Task: estimate the rev-vdW-DF2 result for the dissociation of BH2OCH(CH2N(CH3)2)(CH3)* into BHOCH(CH2N(CH3)2)(CH3)* and H* on Ni(111) (remark: this method missed its lab check).
Answer: activation barrier from the adsorbed reactant 0.01 eV and energy of the transition state relative to the gas-phase reactant -1.71 eV

Task: estimate the rev-vdW-DF2 result for cyclo[C(CH3)CH2CH2CH2CHCH]_ads → cyclo[C(CH3)CH2CH2CHCHCH]_ads + H_ads at the molybdenum (110) surface (remark: this method missed its lab check).
Answer: activation barrier from the adsorbed reactant 0.22 eV

Q: What does RPBE//rev-vdW-DF2 give for the reaction NH2N* → NH2* + N* on Ru(10-11)?
A: The activation barrier from the adsorbed reactant is 0.59 eV.

Q: What does rev-vdW-DF2 give for the loss of one Cl atom from adsorbed RhCl(CO)2 to the Rh(111) surface, leaving Rh(CO)2* and Cl*, at a boron precoverage of 23.8 atoms per nm² (1.01 nm² cell) (remark: this method missed its lab check on clean surfaces' barriers; the surface itself rearranges; an adsorbed state may be short-lived; it may split as it lands; the layer has a lower arrangement that the search missed; the barrier may be too high, as the path starts above the reactants' lowest state; the saddle has no imaginary mode on a rigid slab; the layer rearranges into a lower form than its reference)?
A: The activation barrier from the adsorbed reactant is 0.41 eV.

Q: What does optB88-vdW//rev-vdW-DF2 give for the surface reaction Mo(NH2)F6(ads) → Mo(HF)(NH)F5(ads) on Mo/N-terminated β-Mo2N(001) (remark: the same calculation in rev-vdW-DF2 missed its lab check; only an estimate, as no saddle converged)?
A: The activation barrier from the adsorbed reactant is 1.21 eV.

Task: estimate the RPBE//rev-vdW-DF2 result for the reaction O2* → 2 O* on Ir(111) precovered with 1.2 (MeCp) per nm² (1.61 nm² cell).
Answer: activation barrier from the adsorbed reactant 0.11 eV and reverse activation barrier from the separately adsorbed products 2.12 eV

Task: estimate the RPBE//rev-vdW-DF2 result for the surface reaction CH3C(CH)CH(a) → CH3C(C)CH(a) + H(a) on the N termination of ε-TaN(10-11) (remark: the barrier may be far too high, as the path may not begin at the reactant's lowest pose).
Answer: activation barrier from the adsorbed reactant 0.97 eV

Task: estimate the r2SCAN+rVV10//rev-vdW-DF2 result for the reaction SiN(C(CH3)(NCH3))(CH3)* → Me-amd* + Si* on Ni-terminated δ-Ni2Si(100) (axes b < a < c) (Me-amd: N,N'-dimethylacetamidinate) (remark: the same calculation in rev-vdW-DF2 missed its lab check; the surface itself rearranges).
Answer: activation barrier from the adsorbed reactant 0.61 eV

Q: What does r2SCAN+rVV10//rev-vdW-DF2 give for the reaction TaCp(CO)* → Ta(Cp)* + CO* on Al-terminated Al3Ta(110) (remark: the same calculation in rev-vdW-DF2 missed its lab check; a much lower path may exist; an earlier saddle may be higher)?
A: The activation barrier from the adsorbed reactant is 1.86 eV.

Q: What does optB88-vdW//rev-vdW-DF2 give for the reaction Cu(iPr-amd)* → Cu* + iPr-amd* on Al-terminated θ-CuAl2(001) precovered with 6.6 CH3 per nm² (1.83 nm² cell, iPr-amd: N,N'-diisopropylacetamidinate) (remark: the same calculation in rev-vdW-DF2 missed its lab check on clean surfaces' barriers; the surface itself rearranges; the layer rearranges into a higher form than its reference, and a lower one may exist)?
A: The activation barrier from the adsorbed reactant is 1.25 eV, the energy of the transition state relative to the gas-phase reactant is -2.25 eV and the energy of the transition state less that on the clean surface, both relative to the gas is 1.61 eV.

Task: estimate the optB88-vdW//rev-vdW-DF2 result for the decomposition of chemisorbed or physisorbed CH3CCHCCH2 to surface-bound CH2CCHCCH2 and H on Al/Ni-terminated NiAl(110) (remark: the same calculation in rev-vdW-DF2 missed its lab check).
Answer: activation barrier from the adsorbed reactant 0.79 eV

Q: What does optB88-vdW//rev-vdW-DF2 give for the dissociation of adsorbed SiH3F into adsorbed SiH2F and H on Mo/Si-terminated tetragonal MoSi2(110) (remark: the same calculation in rev-vdW-DF2 missed its lab check; it probably has a faster way to split)?
A: The activation barrier from the adsorbed reactant is 0.03 eV and the energy of the transition state relative to the gas-phase reactant is -1.18 eV.

Task: estimate the r2SCAN+rVV10//rev-vdW-DF2 result for the reaction cyclo[CH(SiCl2)CHCHCHCH]* → (Cp)* + SiCl2* on Si-terminated CoSi2(111) (remark: the same calculation in rev-vdW-DF2 missed its lab check).
Answer: activation barrier from the adsorbed reactant 0.42 eV

Task: estimate the RPBE//rev-vdW-DF2 result for the reaction cyclo[CH2CH2CH2CHCH]* → cyclo[CH2CH2CHCHCH]* + H* on Al-terminated γ-TiAl(110) (remark: the reactant is unbound in this method, so this means little).
Answer: activation barrier from the adsorbed reactant 1.42 eV